Calculated properties

crystal  space group  method  result
Ga2Sb2Te5  No. 156  r2SCAN with spin-orbit coupling  r2SCAN Rashba coefficient αR at the CBM 0.22 eV Å; uniaxial spin fraction at the CB edge (r2SCAN) 50 %; overall uniaxial spin fraction at the conduction band minimum in r²SCAN 50 %; r2SCAN VBM valley splitting 0.000 meV
SbTeI  No. 156  r2SCAN with spin-orbit coupling  r2SCAN Rashba coefficient αR at the CBM 2.56 eV Å; uniaxial spin fraction at the CB edge (r2SCAN) 50 %; overall uniaxial spin fraction at the conduction band minimum in r²SCAN 50 %; r2SCAN VBM valley splitting 0.000 meV
SrZnSnSe4  No. 23  r2SCAN with spin-orbit coupling  r2SCAN Rashba coefficient αR at the CBM 0.06 eV Å; uniaxial spin fraction at the CB edge (r2SCAN) 62 %; overall uniaxial spin fraction at the conduction band minimum in r²SCAN 62 %; r2SCAN VBM valley splitting 0.000 meV
SrAg2GeS4  I222  r2SCAN with spin-orbit coupling  r2SCAN Rashba coefficient αR at the CBM 0.03 eV Å; r2SCAN VBM valley splitting 0.000 meV
ordered Ta0.5Nb0.5TeI  No. 8  r2SCAN with spin-orbit coupling  r2SCAN Rashba coefficient αR at the CBM 0.25 eV Å; uniaxial spin fraction at the CB edge (r2SCAN) 100 %; overall uniaxial spin fraction at the conduction band minimum in r²SCAN 90 %; r2SCAN VBM valley splitting 0.000 meV
Cs2AgPdI5  No. 25  r2SCAN with spin-orbit coupling  r2SCAN Rashba coefficient αR at the CBM 0.25 eV Å; uniaxial spin fraction at the CB edge (r2SCAN) 53 %; overall uniaxial spin fraction at the conduction band minimum in r²SCAN 53 %; r2SCAN VBM valley splitting 0.000 meV